{"compound": "chalcopyrite MgSiP₂", "method": "an optimally tuned hybrid (PBE-based)", "theoretical Eg^dir − Eg (optimally tuned hybrid) [eV]": 0.00, "tuned short-range exact-exchange mixing parameter [%]": 25.5, "position variance ⟨r²⟩ − ⟨r⟩² of the tuning Wannier function [Å²]": 2.93}
{"compound": "Mg₃V₂O₈", "space_group": "Cmce, orthorhombic", "system": "point defect W(V)", "method": "the study of a defect (r2SCAN, against HSE06's band edges, with one trapped carrier's self-interaction removed)", "defect formation energy for a midgap Fermi level, minimized over the allowed atomic chemical potentials [eV]": -0.17}
{"compound": "CaPbTe₂", "space_group": "R3̄m, rhombohedral", "method": "optB86b-vdW", "cell volume per atom [Å^3/atom]": 33}
{"compound": "ZrSnO₄", "space_group": "P2/c, monoclinic", "method": "G0W0@r2SCAN (with r2SCAN's spin-orbit coupling added)", "smallest direct bandgap in single-shot GW (G₀W₀) with spin–orbit effects [eV]": 5.80, "theoretical difference between the direct and fundamental band gaps (G0W0+SOC) [eV]": 0.09}
{"compound": "(310)-oriented spinel MgCr₂S₄ surface", "method": "r2SCAN", "remark": "may be polar", "surface energy σ [J/m2]": 0.9}
{"compound": "(151)-oriented Mg₂HfIn₃ surface", "space_group": "Cmmm, orthorhombic", "method": "r2SCAN", "WF [eV]": 3.9}
{"compound": "Sc₅SeS₄", "space_group": "R3̄m, rhombohedral", "method": "r2SCAN+rVV10", "modulus of rigidity [GPa]": 56, "Young's modulus E [GPa]": 143}
{"compound": "LiTi₃Te₆", "space_group": "P3̄1m, trigonal", "method": "r2SCAN+rVV10", "bulk modulus [GPa]": 32}
{"compound": "(112̄3)-oriented Hf₃O surface", "space_group": "R3̄c, rhombohedral", "method": "RPBE", "remark": "on (11−23), with the saddle 2.62 eV below the gas", "RPBE energy barrier for dissociative chemisorption of N₂(g) [eV]": 0.00}
{"compound": "(011̄4)-oriented Y₃Zr₂N₄ surface", "space_group": "P3̄m1, trigonal", "method": "r2SCAN", "WF [eV]": 2.3}
{"compound": "RbW2O6", "space_group": "R3m", "system": "(0001) surface", "method": "r2SCAN", "surface energy σ [J/m2]": 0.7}
{"compound": "(001)-oriented Cu₂HgSnSe₃S surface", "space_group": "Cm, monoclinic", "method": "r2SCAN+rVV10", "surface energy σ [J/m2]": 0.4}
{"compound": "NdPt₂AlSi", "space_group": "P4/nmm, tetragonal", "method": "r2SCAN", "remark": "4f moments left out", "net magnetization [Bohr magnetons per atom]": 0.0}
{"compound": "Mg₂MnWO₆", "space_group": "R3, rhombohedral", "method": "r2SCAN+U", "largest atom-resolved magnetic moment [μB]": 4.10, "magnetisation μ0M [T]": 0.00, "magnetic energy difference ΔE = E_other − EFM (lowest-energy other order) [meV per magnetic atom]": -3}
{"compound": "LiZrPd₆", "space_group": "P4/mmm, tetragonal", "method": "r2SCAN", "ΔEf [eV per atom]": -0.6}
{"compound": "(110)-oriented Tl₂CdGeTe₄ surface", "space_group": "I4̄2m, tetragonal", "method": "the study of adsorption in HSE06 (starting from r2SCAN+rVV10's structures)", "energy of adsorption of CO from the Heyd–Scuseria–Ernzerhof (HSE06) functional [eV]": -0.02}
{"compound": "HgIn₂Se₃", "space_group": "C2/m, monoclinic", "method": "G0W0@r2SCAN (with r2SCAN's spin-orbit coupling added)", "smallest direct bandgap in single-shot GW (G₀W₀) with spin–orbit effects [eV]": 2.20, "theoretical difference between the direct and fundamental band gaps (G0W0+SOC) [eV]": 0.08}
{"compound": "Heusler Mn₂VAl", "method": "PBEsol", "bulk modulus [GPa]": 208}
{"compound": "6H-SiC", "space_group": "P63mc", "system": "Mo on Si's site", "method": "the study of a defect (r2SCAN, against HSE06's band edges)", "defect formation energy for a midgap Fermi level, minimized over the allowed atomic chemical potentials [eV]": 3.61, "E_form (lowest-energy defect site, midgap EF, growth conditions favouring the defect) [eV]": 3.58}
{"compound": "Rb16Li8Al8H47Cl", "space_group": "P1", "method": "r2SCANh", "net magnetization [Bohr magnetons per atom]": 0.0}
{"compound": "Cd₃ZnSe₄", "space_group": "P4̄3m, cubic", "method": "r2SCAN+rVV10", "ΔEf [eV per atom]": -0.7}
{"compound": "(010)-oriented Sn₄TeSe₃ surface", "space_group": "Pmn2₁, orthorhombic", "method": "r2SCAN+rVV10", "semi-local DFT electron affinity (EA) [eV]": 3.82, "ionization energy (IE) calculated with a semilocal XC functional [eV]": 4.17}
{"compound": "Ba₂Mg₂MnF₁₀", "space_group": "C2/m, monoclinic", "method": "r2SCAN+U", "theoretical direct band gap [eV]": 4.68, "theoretical Eg (with SOC) [eV]": 4.65}
{"compound": "ZrTi₃N₄", "space_group": "Cmmm, orthorhombic", "system": "dilute F solute", "method": "r2SCAN", "ΔH_sol(F on N site) [eV]": -3.56, "enthalpy of solution of F substituting for N at the solubility limit [eV]": 1.25, "volume change per F atom substituting for N [Å³]": 4.8}
{"compound": "grattarolaite (Fe₃O₃(PO₄))", "measured": "density 4.06 g/cm³ (single crystal, 298 K, X-ray diffraction)", "method": "HSE06", "theoretical direct band gap [eV]": 3.85, "ρ [g cm⁻³]": 4.05, "energy relative to the most stable decomposition products [meV/atom]": 4}
{"compound": "ThCd₃", "space_group": "P6₃/mmc, hexagonal", "method": "r2SCAN", "modulus of rigidity [GPa]": 20, "Young's modulus E [GPa]": 56}
{"compound": "Cu2MgSnS4", "space_group": "I-42m", "method": "an optimally tuned hybrid (PBE-based, with a spin-orbit correction)", "theoretical Eg^dir − Eg (optimally tuned hybrid) [eV]": 0.00}
{"compound": "TaReSi", "space_group": "Ima2", "system": "(110) surface", "method": "r2SCAN", "WF [eV]": 4.2}
{"compound": "Y2Pd5Ga5", "space_group": "Pmmm", "method": "r2SCAN", "average vacancy-set energy [eV]": 1.07}
{"compound": "TmNi3Ga2", "space_group": "P6/mmm", "system": "(0001) surface, no spin", "method": "r2SCAN", "surface energy σ [J/m2]": 1.8}
{"compound": "In₃₁NbTe₁₆Se₃₂", "space_group": "Cm, monoclinic", "method": "r2SCAN+rVV10", "ΔEf [eV per atom]": -0.6}
{"compound": "BaAs₂Se₄", "space_group": "P2₁/c, monoclinic", "method": "r2SCAN+rVV10", "modulus of rigidity [GPa]": 14, "Young's modulus E [GPa]": 36}